Compound	Symmetry	System	Method	Remark	Result
amorphous InGaZnO4 of low density (5.53 g/cm³)	-	Zn atom (with a share of the trapped electrons; neighbours O at 2.01, 2.01 and 2.06 Å; nearest metal Ga at 2.51 Å; 1.76 Å from the defect) at an O vacancy (charge 0; the missing O was bonded to 1 In, 2 Ga and 1 Zn; nearest metals Ga at 1.7 Å, Zn at 1.8 Å, In at 2.4 Å, Ga at 2.5 Å and Ga at 3.4 Å)	r2SCAN meta-GGA	not checked against measurements; a learned potential made the glass; with the core hole its sign may differ	initial-state ΔBE(Zn 1s) vs. the Zn mean in the defect-free film 0.63 eV; Zn 1s BE shift (initial state only, same atom, defective minus pristine) 0.41 eV
electron-induced cleavage of a free CH₂FCF₃ molecule into neutral CF₃, the CH₂F⁺ fragment ion and 2 outgoing electrons	-	parent molecule: 1,1,1,2-tetrafluoroethane	PBE0-D3(BJ)//ωB97X-D3(BJ)	-	thermochemical threshold Eth(0 K) 13.12 eV
SiH₄/hydroxylated α-Al₂O₃(0001), bridging OH density 15.3 nm⁻²	-	coverage 0.73 per nm², intact	r2SCAN+rVV10	not checked against measurements	energy of adsorption, negative when adsorption is favorable -0.30 eV
amorphous InGaZnO_x (In/Ga/Zn molar ratio 3/2/1)	-	O atom (bonded to 3 In and 1 Zn at 1.93 to 2.27 Å), defect-free, quenched sample 2	LAK on r2SCAN geometries	such values missed their lab check; a learned potential made the glass	C_Q (e²qQ/h) of ¹⁷O -1.58 MHz
quartz (SiO₂)	P3₂21	hydrogen interstitial neighboring a sulfur substitutional on oxygen, charge +1	r2SCAN meta-GGA	-	net atomic charge from Bader analysis for one O atom 3.3 Å from the center of the defect -1.61 e; average Bader charge of 2 O atoms 3.4 Å from the defect center -1.62 e; net atomic charge from Bader analysis for one O atom 3.5 Å from the center of the defect -1.61 e; net atomic charge from Bader analysis for one O atom 3.6 Å from the center of the defect -1.62 e; net atomic charge from Bader analysis for one Si atom 3.7 Å from the center of the defect 3.23 e
N₂H₄* + Br* → NH₂NH* + HBr* on Mo(110)	-	-	r2SCAN+rVV10//rev-vdW-DF2	the same calculation in rev-vdW-DF2 missed its lab check; only an estimate, as no saddle converged	reaction barrier referenced to the separately adsorbed reactants 2.03 eV
monoclinic ZrO₂(001) with a bridging hydroxyl coverage of 7.5 OH/nm²	-	reaction O-Hf(NEtMe)3* + H2O → O-Hf(NEtMe)2(OH)* + HNEtMe (co-reactant's ligand exchange; following O-H* + Hf(NEtMe)4 → O-Hf(NEtMe)3* + HNEtMe; the grafted Hf is bonded to two O and one OH of the surface), 1.07 nm² cell	transition-state theory on ωB97M-V//r2SCAN+rVV10	r2SCAN+rVV10 missed its lab check on barriers; a higher saddle may lie on the way; the barrier may be largely the molecule's release from another site	base-10 logarithm of the per-site rate (s⁻¹, per free site) of barrier crossing from the gas at 1 Torr and 200 °C 2.3; base-10 logarithm of the per-site rate (s⁻¹, per free site) of barrier crossing from the gas at 1 Torr and 300 °C 2.2; base-10 logarithm of the per-site rate (s⁻¹, per free site) of barrier crossing from the gas at 1 Torr and 400 °C 2.1; lg(k/s⁻¹), adsorbed state → TS, at 100 °C 1.5; lg(k/s⁻¹), adsorbed state → TS, at 200 °C 3.7; lg(k/s⁻¹), adsorbed state → TS, at 300 °C 5.2
near-interfacial V_Si center in a HfO₂-on-Si(001) stack	-	3.1 Å into the Si from interface 1, the upper (001) face of Si against HfO2, at a site bonded to 4 Si	HSE06 hybrid DFT	one site in one model; shallow levels aren't counted; includes a wider rearrangement of the stack; the carrier is trapped on other atoms nearby	ground-state charge state in the p-type limit (EF at the Si VBM) 2 e; thermodynamically stable charge state for EF at the Si CBM -2 e
one bismuth atom on an unsupported, defect-free monolayer of 1H-TaS₂	-	where it lands	rev-vdW-DF2	-	net atomic charge of Bi from Bader analysis 0.96 e; m_Hirshfeld(Bi) 0.00 Bohr magnetons; net magnetic moment (spin) 0 Bohr magnetons; distance of closest approach between Bi and S atoms 2.62 angstrom; distance of closest approach between Bi and Ta atoms 3.12 angstrom
ZnO:H (P6₃mc) with [H] = 8.8×10²⁰ cm⁻³ (2.08% of O sites)	-	periodic array of neutral dopants, at the undoped r2SCAN lattice, site symmetry 3m, no spin-orbit coupling	r2SCAN meta-GGA	not checked against measurements; another form is close in energy, and other methods may prefer it	dopant-induced VB edge shift (host-core reference) -0.035 eV; remaining spectral weight at the top of the valence band 91 %; percentage contribution of hydrogen to the valence band maximum (VBM) 0.0 %; shift of the conduction band minimum on doping, referenced to the host atomic cores 0.136 eV; unfolded spectral weight of the conduction band minimum 96 %; atom-projected weight of H at the conduction band edge EC 2.1 %
gaseous tetrakis(diethylamido)hafnium (Hf(NEt2)4)	-	N atom (bonded to 2 C and Hf; one of 4 alike), isolated molecule	r2SCAN+rVV10	-	min. N-C bond distance 1.45 angstrom; N-C bond length (max) 1.46 angstrom; internuclear distance of the nitrogen-hafnium bond 2.05 angstrom
clean Ge(100)-p(2×2) with buckled dimers	-	Br atom (bonded to Ge of the surface) of reacted HBr (split into Br (on Ge) and H (on Ge)), coverage 0.78 per nm²	r2SCAN on r2SCAN+rVV10 geometries	other products may be lower	Q_Bader of Br (ground state) -0.48 e; q_Bader(Br) with the core hole (hole charge included) 0.13 e; gain in QTAIM electron population of the adsorbate due to the core hole (exaggerates the charge transfer) 0.39